Calculated properties

formula	symmetry	functional	remark	result	experiment
hexagonal GdFeNi4	P-6m2	r2SCAN	-	formation enthalpy -0.2 eV/atom	-
NbCuSi2	P4/nmm	r2SCAN	-	atomic volume 14 Å³ per atom	-
tetragonal Sr2YFe3O8	P4/mmm	r2SCAN	-	net magnetic moment μ 0.0 μ_B/atom	-
Sr2OsH6	Fm-3m	an optimally tuned hybrid with spin-orbit coupling	-	calculated energy gap 4.0 eV	-
Ca3MoO6	R-3	HSE06	-	calculated minimum direct band gap 4.03 eV; calculated band gap with SOC 4.02 eV	-
orthorhombic Eu3Ge5	Cmcm	r2SCAN	the magnetic order is undecided	net magnetic moment μ 0.9 μ_B/atom	-
Ir2Si	Pnma	LDA	-	formation enthalpy -0.5 eV/atom	-
24R-SiC	R3m	r2SCAN+rVV10	-	formation enthalpy -0.3 eV/atom	SiC (phase not stated): formation enthalpy -15 kcal/mol (298 K)